HSE06 hybrid DFT gives Na on Ga's site in zinc-blende GaAs in F-43m (charge -2) (remark: its small supercell probably lowers the symmetry) a radial distance R of the 4 nearest As atoms from Na of 2.60 Å and a force constant k of the Na–As stretch (4 nearest As atoms) of 4.5 eV/Å².